[r²SCAN] ZrTaCSi (R3m): theoretical Eg = 0.00 eV